[ωB97M-V] gas-phase reaction SiClI3 → SiClI + I2 (remark: this method missed its lab check on main-group barriers; spin-contaminated): single-step activation enthalpy at 298 K = 305.1 kJ mol⁻¹, ΔS‡ at 298 K and 1 bar for one step = 19 J/(mol K)
[ωB97M-V//PBE0-D3(BJ)] the gas-phase reaction BMe2(NHiPr) → BMe2(NH2) + propene (remark: not checked against measurements): single-step enthalpy barrier at 298 K = 349.2 kJ mol⁻¹, one-step activation free energy at 298 K and 1 bar = 345 kJ mol⁻¹, one-step activation free energy at 500 K and 1 bar = 343 kJ mol⁻¹, one-step activation free energy at 700 K and 1 bar = 340 kJ mol⁻¹
[CCSD(T)//PBE0-D3(BJ)] gas-phase reaction Ga(iPr)3 + NH3 → Ga(iPr)2(NH2) + C3H8 (remark: not checked against measurements; the barrier from the reactants' complex may be much higher): single-step enthalpy barrier at 298 K from separated reactants = 61.2 kJ mol⁻¹
[ωB97M(2)//PBE0-D3(BJ)] gas-phase reaction ZnMe2 + HF → ZnMeF + CH4 (remark: not checked against measurements; the barrier from the reactants' complex may be much higher): single-step enthalpy barrier at 298 K from separated reactants = 39.9 kJ mol⁻¹
[PBE0-D3(BJ)] gas-phase reaction Al(CH3)2Cp → Al(CH3) + cyclo[CH(CH3)CHCHCHCH] (remark: the same calculation in ωB97M-V missed its lab check on main-group barriers): single-step activation enthalpy at 298 K = 299.1 kJ mol⁻¹, ΔS‡ at 298 K and 1 bar for one step = -24 J/(mol K)
[CCSD(T)//ωB97X-D3(BJ)] the gas-phase silylation In(CH3)3 + SiH4 → In(SiH3)(CH3)2 + CH4 (remark: not checked against measurements; its basis overbinds saddles with such heavy atoms, so the barrier is probably too low): enthalpy of activation at 298 K (singlet pathway, from separated reactants) = 147.6 kJ mol⁻¹
[ωB97M(2)//PBE0-D3(BJ)] gas-phase reaction BH2F → BF + H2 (remark: the same calculation in ωB97M-V missed its lab check on main-group barriers): single-step activation enthalpy at 298 K = 408.6 kJ mol⁻¹
[PBE0-D3(BJ)] gas-phase reaction ZnMe(StBu) → ZnMe(SH) + Me2C=CH2 (remark: not checked against measurements): single-step enthalpy barrier at 298 K = 218.8 kJ mol⁻¹, Δ‡S (one step, 298 K, 1 bar) = 24 J/(mol K)
[PBE0-D3(BJ)] gas-phase reaction ZnCl(NHtBu) → ZnCl(NH2) + Me2C=CH2 (remark: not checked against measurements): single-step enthalpy barrier at 298 K = 262.7 kJ mol⁻¹, Δ‡S (one step, 298 K, 1 bar) = -2 J/(mol K)
[ωB97M-V//PBE0-D3(BJ)] gas-phase reaction SeH(OtBu) → SeH(OH) + Me2C=CH2 (remark: not checked against measurements): single-step enthalpy barrier at 298 K = 225.8 kJ mol⁻¹, one-step activation free energy at 298 K and 1 bar = 221 kJ mol⁻¹, one-step activation free energy at 500 K and 1 bar = 219 kJ mol⁻¹, one-step activation free energy at 700 K and 1 bar = 217 kJ mol⁻¹
[rev-vdW-DF2//PBE0-D3(BJ)] gas-phase reaction CH2F2 → CHF + HF (remark: the same calculation in ωB97M-V missed its lab check on main-group barriers; the saddle lies below the separated products): single-step activation enthalpy at 298 K = 294.3 kJ mol⁻¹
[optB88-vdW//PBE0-D3(BJ)] gas-phase reaction Hdmap → CH3CHCHN(CH3)CH3 + H2O, Hdmap: 1-dimethylamino-2-propanol (remark: the same calculation in ωB97M-V missed its lab check on main-group barriers): single-step activation enthalpy at 298 K = 243.5 kJ mol⁻¹